Si₃N₄/Si(111) stack, N atom (bonded to 3 Si at 1.75 to 1.83 Å; 5.5 Å into the amorphous Si3N4 from the interface) in a stack by HSE06 ΔSCF (remark: atoms' shifts narrowly missed their lab check; one small model of the interface) -> N 1s BE shift (reference: mean peak position inside the amorphous Si₃N₄ film) 0.40 eV